DFT results

Crystal	System	Theory	Remark	Change in adsorbate binding energy from the clean surface (positive = weakened, negative = strengthened) [eV]
Rh(acac)(CO)2 adsorbed on Rh(211) precovered with 5.6 CH3 per nm²	1.78 nm² cell, acac: acetylacetonate	RPBE//rev-vdW-DF2	the same calculation in rev-vdW-DF2 missed its lab check on clean surfaces; an adsorbed state may be short-lived	2.89
HF adsorbed on Ru(0001) precovered with 11.8 F per nm²	1.02 nm² cell	r²SCAN+rVV10//rev-vdW-DF2	the same calculation in rev-vdW-DF2 missed its lab check on clean surfaces; an adsorbed state may be short-lived; it binds differently on the clean surface	-0.40